Simulation summary

- MoTe2 containing 10^18.5 Nb atoms/cm³, grown at 650 °C and anion richness 0.3 (0 = anion-poor, 1 = anion-rich): VASP (PBEsol with hybrid band edges) log10 of the hole concentration in cm⁻³ 18.11, supersaturation in energy terms -0.779 eV
- Cs3GdO3 in P-1: r2SCAN meta-GGA (remark: the magnetic order is undecided) max. atomic moment 6.78 Bohr magnetons, spontaneous magnetization 0.00 T, ferromagnetic stabilization energy relative to the lowest competing magnetic order 0.0 meV per magnetic atom
- Zn2ZrGe4O12 in P4/nbm: r2SCAN meta-GGA total magnetic moment per atom 0.00 μB per atom
- SrIr2Al4 in I4/mcm, (110) surface: r2SCAN meta-GGA workfunction 2.38 eV
- Ba2NiNbO6 in Fm-3m: r2SCAN meta-GGA total magnetic moment per atom 0.10 μB per atom
- tetragonal CsIr2Si2 in I4/mmm: DFT (PBE) total magnetic moment per atom 0.00 μB per atom
- monoclinic CsNO2 in P2_1/c: r²SCAN+rVV10 crystal density 3.85 g/cm^3, energy relative to competing phases 1 meV/atom, energy of cohesion 3.87 eV/atom [lab value: CsNO2 (cubic, Pm-3m): density = 3.5 g/cm³]
- rocksalt HfN in Fm-3m, compare: structure: RPBE against the same structure ΔE (RPBE) relative to the lower-lying structure in the trial report 24 meV/atom
- rock-salt LiCl in Fm-3m: DD-RSH-CAM calculated band gap 9.71 eV [lab value: band gap = 9.4 eV (NaCl structure)]
- HO–Si–O–Si–CCH dimers at +1.5% strain: Quantum ESPRESSO (PBE, equivalent core) oxygen 1s binding-energy shift ΔE_B -0.29 eV, ΔBE(Si 2p, right atom) 1.53 eV
- monoclinic Li8HgCd3Cl16 in Pm: r²SCAN+rVV10 average volume per atom 20.4 Å³/atom
- WAlB MAB phase: r2SCAN meta-GGA total magnetic moment per atom 0.00 μB per atom
- Cu5In2Al3O10 in C2/m: r2SCAN meta-GGA calculated band gap 1.55 eV
- cubic Os2ZrAl in Fm-3m: r2SCAN meta-GGA total magnetic moment per atom 0.00 μB per atom
- tetragonal RaAl2Ge2 in I4/mmm: r2SCAN meta-GGA crystal density 5.70 g/cm^3, energy relative to competing phases -106 meV/atom, energy of cohesion 3.72 eV/atom, Fermi-level density of states 0.20 per eV per atom
- rhombohedral Ca6MoH12 in R-3: r²SCAN+rVV10 crystal density 2.43 g/cm^3, energy of cohesion 2.96 eV/atom, Fermi-level density of states 0.105 per eV per atom